Simulation summary

Within r²SCAN+rVV10, Si–Co–Si-terminated CoSi2(111) dosed from the pristine state to 8.2 adsorbed O per nm² (A = 1.10 nm² per surface cell) (remark: a rebuilt layer, which a real surface needn't reach; from a provisional projection) is found to have an initial-state average ICOHP of the back bonds to Co left unbroken, for surface Si that gains 1 added O neighbors of -2.43 eV and a final-state average ICOHP of the unbroken back bonds to Co of surface Si atoms having 1 added O neighbours of -2.22 eV. Al_Si–B_Si in hafnon (hafnium orthosilicate) (charge -1, spin 1/2, about Cs symmetry, nucleus: O with 1 B at 1.45 Å and 2 Hf at 2.13 to 2.25 Å, 2.5 Å from the atom with the most spin, mean of 2 alike) was studied in DD-PBE0 on HSE06 geometries, where its ¹⁷O isotropic hyperfine coupling constant equals -3.91 MHz, its A_dip(¹⁷O) (A∥ = A_iso + 2A_dip) equals -7.28 MHz, its ¹⁷O nuclear quadrupole coupling e²Qq/h equals -4.12 MHz and its spin-up minus spin-down electron count in the atom's Voronoi cell equals 0.040 electrons. the third transition state in the aqueous cleavage of the V-O bond of VO(OH)2-OVO(OH)2 (a cluster model of V2O5) by HCl (3 further explicit waters, etchant at 1 mol/L, its parts already together, a path on which the metal first binds the new group; at this point: V-O breaks) was studied in B3LYP-D4/C-PCM, where its V–O distance to the leaving group equals 2.685 Å and its magnitude of the imaginary vibrational frequency equals 47 cm-1. Within DD-r²SCAN, a Ni_Ge center in germanium (Ge) (minimum-energy configuration at every charge state) is found to have a relaxation volume of the defect with charge -2, electron chemical potential at the VBM of -4.0 Å³, a ΔV_rel (q = -2, EF = EC) of -19.6 Å³, a minimum dE_f/dε over defect orientations for biaxial tensile strain in the (001) plane, q = -2, EF at the VBM of -8 meV/%, an upper bound over defect orientations of the formation energy change per unit tensile biaxial strain in the (001) plane, charge -2, Fermi level at VBM of 40 meV/%, a rate of change of the formation energy with uniaxial-stress tensile strain along [110], q = -2, Fermi energy at the valence band edge, lowest value over orientations of -42 meV/% and an upper limit over orientations of the formation energy vs. tensile strain slope, uniaxial stress along [110], charge -2, Fermi energy at the valence band edge of 34 meV/%. Within PBEsol + harmonic transition-state theory on rescaled r²SCAN geometries and vibrations, S migration by the interstitial mechanism in TiSi (Pnma) (in the fastest direction, along [010], under 1 bar each of H2S and H2, as if the solution stayed dilute and no compound formed) (remark: not checked against measurements) is found to have a log10 permeability in atoms/(m·s) at 100 °C of -38.5, a log10 permeability in atoms/(m·s) at 400 °C of -12.7 and a log10 permeability in atoms/(m·s) at 800 °C of -0.6. Within CCSD(T)//ωB97X-D3(BJ), the gas-phase dissociative ionization e⁻ + HfCp(NMe2) → Hf(NMe2) + Cp⁺ + 2 e⁻ (remark: not checked against measurements) is found to have a thermodynamic threshold energy at 0 K of 12.56 eV. Within CCSD(T)//ωB97X-D3(BJ), the gas-phase ion-pair formation e⁻ + InBr3(OMe2) → InBr2(OMe2)⁺ + Br⁻ + e⁻ (remark: not checked against measurements) is found to have a thermodynamic threshold energy at 0 K of 6.92 eV. Within ωB97M-V/SMD//B3LYP-D4 with 12 explicit outer waters plus a DLPNO-CCSD(T) correction found without them, the reaction [Cd(H2O)7]²⁺ + Br⁻ ⇌ [CdBr(H2O)5]⁺ + 2 H2O in aqueous solution (remark: the same calculation in ωB97M-V/SMD missed its lab check; the method's mean absolute error on like measurements is 2.3 log units) is found to have a log K for binding at 25 °C of 4.5.